DFT results

Rb3Pa2S5Br2 [I4/mmm, no. 139]; r2SCAN+rVV10; magnetic moment 0.00 μB per atom